DFT results

r²SCAN on r²SCAN+rVV10 geometries predicts that an O atom (bonded to H and C; donating an H bond to Cl) of intact adsorbed HCOOH on chlorine-passivated monoclinic HfO2(-111), 2.3 terminal + 6.9 bridging Cl per nm² (adsorbed at an areal density of 0.76/nm²) has an atoms-in-molecules (AIM) charge on O in the ground state of -1.21 e, a net Bader charge of the core-ionized oxygen atom, core-hole charge included of -0.72 e and an increase in the adsorbate's Bader electron population with the core hole (an overestimate of the charge transfer) of 0.21.